hexagonal AlMg₅ [P6̄2m, hexagonal] was studied in r2SCAN, where its R at λ = 450 nm equals 90 %, its R at λ = 550 nm equals 89 %, its R at λ = 633 nm equals 89 % and its R at λ = 650 nm equals 89 %.
Within r2SCAN, hexagonal Li₂Pt [P6/mmm, hexagonal] is found to have a CIELAB lightness of 80, an a* coordinate in CIELAB color space of -2, a CIELAB b* (+ yellow, − blue) of -1 and a chroma in the CIE L*a*b* colour space of 2.
Within r2SCAN, triclinic Fe₂Pt₂Rh₇ [P1̄, triclinic] is found to have an average QTAIM atomic volume of Fe of 9.9 Å^3, an average QTAIM atomic volume of Rh of 14.2 Å^3 and an average QTAIM atomic volume of Pt of 16.4 Å^3.
monoclinic Cu₂MnSe₂SnTe₂ [C2, monoclinic] was studied in r2SCAN+rVV10, where its C11 equals 82.4 GPa, its C12 equals 47.4 GPa, its C13 equals 39.6 GPa, its C22 equals 71.9 GPa, its C23 equals 50.0 GPa and its C33 equals 82.6 GPa.
rhombohedral Ba₃NaO₆Pd [R3̄c, rhombohedral] was studied in r2SCAN, where its bulk modulus K equals 91 GPa.
cubic AuGaZr₆ [Pm3̄, cubic] was studied in r2SCAN, where its Re(ε) at 633 nm equals -19 and its imaginary relative permittivity (2nk) at 633 nm equals 28.
Within r2SCAN, PaNpO4 [R-3m] is found to have a theoretical VBM–CBM gap of 0.25 eV.
tetragonal Ge₃PrRh [I4mm, tetragonal] was studied in r2SCAN, where its elastic shear modulus equals 48.5 GPa, its E equals 127 GPa, its Poisson's ratio equals 0.30, its ρ equals 7.82 g/cc, its bulk modulus of elasticity equals 107 GPa and its universal anisotropy index A^U equals 0.03.
monoclinic CdGeO₅Pb [C2/c, monoclinic] was studied in r2SCAN, where its me* at 4° from c equals 0.26 m0 and its electron mass transverse to that direction equals 0.24 m0.
Within r2SCAN, orthorhombic AuCoNb [Cmcm, orthorhombic] is found to have a Fermi-level density of states g(EF) in the presence of SOC of 0.54 per eV per atom.
Within r2SCAN+U, tetragonal Cu₂EuF₈Na [I422, tetragonal] is found to have an opposite-spin valence band edge below the VBM of 0.64 eV and a width of the fully spin-polarized energy window above the CBM of 2.07 eV.
Within r2SCAN, trigonal Al₃Ir₂ [P3̄m1, trigonal] is found to have a hyperbolic bandwidth of 0.00 eV and an average interband ε₂ between 800 and 2500 nm of 22.
Within r2SCAN shifted to the HSE06 gap, orthorhombic AgLiS [Fddd, orthorhombic] is found to have a long-wavelength index of refraction of 2.34, an ion-clamped dielectric constant of 5.50, a n(589 nm) of 2.50, an optical birefringence (λ → ∞) of 0.049, a birefringence at a wavelength of 589 nm of 0.089 and a photon energy at which the direct absorption coefficient reaches 1 μm⁻¹ of 2.77 eV.
monoclinic Ag₂BiPd₈ [C2/m, monoclinic] was studied in r2SCAN, where its ε″ (interband, 3 eV) equals 11 and its ε″ (interband, 5 eV) equals 5.6.
Within r2SCAN+U, CoO2 [Pnma] is found to have a Co–O nearest-neighbor distance of 1.82 Å.
monoclinic Al₂Ti₂V₃ [C2/m, monoclinic] was studied in r2SCAN, where its electron occupation of the 3d subshell per titanium atom equals 2.9, its DOS-weighted average of E − EF over occupied Ti 3d states equals -1.62 eV, its electron occupation of the 3d subshell per vanadium atom equals 3.9, its DOS-weighted average of E − EF over occupied V 3d states equals -1.74 eV, its electron occupation of the 3p subshell per aluminum atom equals 2.6 and its DOS-weighted average of E − EF over occupied Al 3p states equals -2.90 eV.